Formula	Theory	Remark	Result	observed
CsS(010) on an AlN(10-10) substrate	r2SCAN+rVV10	-	work per unit area to separate the interface into two free surfaces 0.882 J/m²; shortest distance across the interface 2.54 angstrom; interfacial dipole energy -1.58 eV	-
Fm-3m Al(111) on P63mc ZnS(0001)A	r2SCAN+rVV10 with HSE06 band edges	this method failed a lab check: a barrier's change between two metals on one substrate	ΦBn 1.51 eV; ΦBp 1.93 eV	Al on ZnS: Schottky barrier for electrons = 0.8 eV (300 K, n-type, highest reported value)
Ag(100) on a Nb3B4(001) substrate	r2SCAN+rVV10	-	work per unit area to separate the interface into two free surfaces 2.63 J/m²; shortest distance across the interface 2.73 angstrom; contact potential difference Φ(Ag) − Φ(Nb3B4) 0.297 eV	-
C2/m Ni3Sn4(100) on Pna21 CdP2(100)	r2SCAN+rVV10 with HSE06 band edges	this method failed a lab check: a barrier's change between two metals on one substrate	ΦBn 1.34 eV; ΦBp 0.781 eV	-